Simulation summary

Calculations on Sc4Pd3PtBi4 (space group P-43m, No. 215) with PET-OMat-S (machine-learned potential) yield a compression modulus of 85 GPa.

With rVV10, we obtain for HfIn2N2 (space group Pm, No. 6) a compression modulus of 62 GPa.

With PET-OMat-S (machine-learned potential), we obtain for GaAl3BAs5 (space group R3m, No. 160) a compression modulus of 71 GPa.

Calculations on vacancy-ordered double perovskite Rb2SnCl6 (space group Fm-3m) with DFT-PBEsol yield a compression modulus of 13 GPa.

With DFT-PBEsol, we obtain for SrCaAsI (space group R3m, No. 160) a compression modulus of 31 GPa.

With DFT-PBEsol, we obtain for Ti4TaMo3Al2 (space group P4mm, No. 99) a compression modulus of 157 GPa.

Calculations on Zn2CoSn (space group P63/mmc, No. 194) with MACE-MPA-0 (machine-learned potential) yield a compression modulus of 108 GPa.

Calculations on Sr2In2O2Te3 (space group C2/m, No. 12) with DFT-HSE06 yield a compression modulus of 37 GPa.